DFT results

According to r²SCAN+rVV10, NiAs-type platinum monobismuthide(112̄0) surface in P6₃/mmc has a work function of 4.43 eV.
According to r²SCAN+rVV10, the (212) surface plane of tetragonal TiZnAl₂ intermetallic in P4/mmm has a work function of 4.32 eV.
According to r²SCAN, the (11-20) surface of HgBiSb in P3m1 has a work function of 4.13 eV.
According to r²SCAN+rVV10, the (011) surface plane of orthorhombic yttrium rhenium carbide (Y₂ReC₂) in Pnma has a work function of 2.44 eV.
According to r²SCAN, the (100) surface plane of tetragonal La₂MgPd₂ intermetallic in P4/mbm has a work function of 3.22 eV.
According to r²SCAN, the (001) surface plane of monoclinic FeCo₄Ga intermetallic in C2/m has a work function of 4.42 eV.
At the r²SCAN level, the (221) surface plane of cubic MgTiPt₂ intermetallic in Fm3̄m shows a work function of 4.17 eV.
According to r²SCAN, the (010) surface plane of monoclinic Li₂Ag₄In₃ intermetallic in C2/m has a work function of 4.14 eV.